Simulation summary

DFT-r2SCAN predicts that V4GeC2As in P-6m2, hexagonal has a resistivity times mean free path along worst axis of 15.0 ×10⁻¹⁶ Ω m².